First-principles data

GGA-PBEsol gives rhombohedral Hg1 S2 Te2 Zn3 (space group R3m) a heat of formation of -0.43 eV/atom.
rVV10 predicts that rhombohedral Nb1 S2 Se2 W1 (space group R3m) has a heat of formation of -0.81 eV/atom.
GGA-PBEsol predicts that monoclinic Ca3 O4 V1 (space group P2/c) has a heat of formation of -2.67 eV/atom.
DFT-LDA gives orthorhombic Cu1 Ga1 W2 (space group Pmmm) (remark: doubtful: it includes the strain energy of another functional's geometry) a heat of formation of 0.28 eV/atom.